First-principles data

1. Y0.25Ca0.75TiO3 (Pnma), random alloy: r²SCAN+U average nearest-neighbor distance d(Y–O) 2.43 Å, average nearest-neighbor distance d(Ca–O) 2.50 Å